Calculated properties

Crystal & Symmetry & Functional & Result \\
\hline
V6W5Al & Immm & r2SCAN meta-GGA & V 3d partial density of states at the Fermi level per eV per V atom 0.78; W 5d partial density of states at the Fermi level per eV per W atom 0.41; Al 3p partial density of states at the Fermi level per eV per Al atom 0.26 \\
Sr2MnNi3Ge4 & P-4m2 & r2SCAN meta-GGA & Sr 4d partial density of states at the Fermi level per eV per Sr atom 0.34; Mn 3d partial density of states at the Fermi level per eV per Mn atom 0.49; Ni 3d partial density of states at the Fermi level per eV per Ni atom 0.58; Ge 4s partial density of states at the Fermi level per eV per Ge atom 0.032; Ge 4p partial density of states at the Fermi level per eV per Ge atom 0.40 \\
BaRh2Si2 & Fddd & r2SCAN meta-GGA & Ba 5d partial density of states at the Fermi level per eV per Ba atom 0.52; Rh 4d partial density of states at the Fermi level per eV per Rh atom 0.55; Si 3p partial density of states at the Fermi level per eV per Si atom 0.38 \\
BaSrGe4 & Immm & r2SCAN meta-GGA & Ba 5d partial density of states at the Fermi level per eV per Ba atom 0.44; Sr 4d partial density of states at the Fermi level per eV per Sr atom 0.26; Ge 4s partial density of states at the Fermi level per eV per Ge atom 0.081; Ge 4p partial density of states at the Fermi level per eV per Ge atom 0.32 \\
Zr3Cu4Ge6 & I4/mmm & r2SCAN meta-GGA & Zr 4d partial density of states at the Fermi level per eV per Zr atom 0.46; Cu 3d partial density of states at the Fermi level per eV per Cu atom 0.073; Ge 4s partial density of states at the Fermi level per eV per Ge atom 0.017; Ge 4p partial density of states at the Fermi level per eV per Ge atom 0.18 \\
Sc2Pd8Au & C2/m & r2SCAN meta-GGA & Sc 3d partial density of states at the Fermi level per eV per Sc atom 0.27; Pd 4d partial density of states at the Fermi level per eV per Pd atom 0.22; Au 5d partial density of states at the Fermi level per eV per Au atom 0.12 \\
Mn4Co11Ge5 & R-3m & r2SCAN meta-GGA & Mn 3d partial density of states at the Fermi level per eV per Mn atom 0.28; Co 3d partial density of states at the Fermi level per eV per Co atom 0.43; Ge 4s partial density of states at the Fermi level per eV per Ge atom 0.030; Ge 4p partial density of states at the Fermi level per eV per Ge atom 0.18 \\
Sr3YMg4 & P4/mmm & r2SCAN meta-GGA & Sr 4d partial density of states at the Fermi level per eV per Sr atom 0.97; Y 4d partial density of states at the Fermi level per eV per Y atom 1.17 \\
Na3MnNp2Te6 & C2/m & r2SCAN+rVV10 & Mn 3d partial density of states at the Fermi level per eV per Mn atom 0.074; Np 6d partial density of states at the Fermi level per eV per Np atom 0.058; Np 5f partial density of states at the Fermi level per eV per Np atom 0.59; Te 5s partial density of states at the Fermi level per eV per Te atom 0.003; Te 5p partial density of states at the Fermi level per eV per Te atom 0.22 \\
CaIn2Sb2 & P6_3/mmc & r2SCAN+rVV10 & Ca 3d partial density of states at the Fermi level per eV per Ca atom 0.009; In 5s partial density of states at the Fermi level per eV per In atom 0.026; In 5p partial density of states at the Fermi level per eV per In atom 0.007; Sb 5s partial density of states at the Fermi level per eV per Sb atom 0.003; Sb 5p partial density of states at the Fermi level per eV per Sb atom 0.028 \\
U3ScSb5 & P63/mcm & r2SCAN+rVV10 & U 6d partial density of states at the Fermi level per eV per U atom 0.18; U 5f partial density of states at the Fermi level per eV per U atom 0.95; Sc 3d partial density of states at the Fermi level per eV per Sc atom 0.58; Sb 5s partial density of states at the Fermi level per eV per Sb atom 0.015; Sb 5p partial density of states at the Fermi level per eV per Sb atom 0.22 \\
Ba2LaIn3 & Cmmm & r2SCAN meta-GGA & Ba 5d partial density of states at the Fermi level per eV per Ba atom 0.31; La 5d partial density of states at the Fermi level per eV per La atom 0.53; La 4f partial density of states at the Fermi level per eV per La atom 0.069; In 5s partial density of states at the Fermi level per eV per In atom 0.037; In 5p partial density of states at the Fermi level per eV per In atom 0.40 \\